Computed values

The reaction GeH4(g) → GeH3* + H* (dissociative adsorption) at the two atoms of one dimer (bare Si and bare Si) on clean (001) surface of silicon with 2×1 periodicity (slab model with a 2.36 nm² lateral cell) was studied in transition-state theory on rev-vdW-DF2//r²SCAN+rVV10 (remark: r2SCAN+rVV10 missed its lab check on barriers), where its log₁₀ of the first-order rate constant for reaction from the adsorbed state, in s⁻¹, at 800 °C equals 10.6 and its log₁₀ of the first-order rate constant for reaction from the adsorbed state, in s⁻¹, at 1000 °C equals 10.8. The reaction O-H* + AlEt3 → O-AlEt2* + C2H6 (first ligand exchange) on SiO₂(101) surface (α-cristobalite) bearing 4.9 OH/nm² as single silanols (slab model with a 1.63 nm² lateral cell) was studied in transition-state theory on ωB97M-V//r²SCAN+rVV10 with a CCSD(T) cluster correction (remark: r2SCAN+rVV10 missed its lab check on barriers), where its log₁₀ of the first-order rate constant for reaction from the adsorbed state, in s⁻¹, at 100 °C equals 4.6, its log₁₀ of the first-order rate constant for reaction from the adsorbed state, in s⁻¹, at 200 °C equals 6.3, its log₁₀ of the first-order rate constant for reaction from the adsorbed state, in s⁻¹, at 300 °C equals 7.4 and its log₁₀ of the first-order rate constant for reaction from the adsorbed state, in s⁻¹, at 400 °C equals 8.2. The reaction C(CH3)3* → H* + CH2C(CH3)2(g) (β-hydride elimination; the group's β H atom goes to a surface Ge atom that is two bonds from its site) at the two atoms of one dimer (Ge-C(CH3)3 and Ge-H) on otherwise clean Si(001)-2×1, with its top layer of Ge (2.36 nm² cell) was studied in transition-state theory on rev-vdW-DF2//r²SCAN+rVV10 (remark: not checked against measurements; a spin crossing wasn't calculated; a state with two lone dangling bonds may have a lower, spin-polarized form), where its common logarithm of the reaction rate constant over the barrier (s⁻¹) at T = 400 °C equals 0.9, its common logarithm of the reaction rate constant over the barrier (s⁻¹) at T = 600 °C equals 3.8, its common logarithm of the reaction rate constant over the barrier (s⁻¹) at T = 800 °C equals 5.6 and its common logarithm of the reaction rate constant over the barrier (s⁻¹) at T = 1000 °C equals 6.9.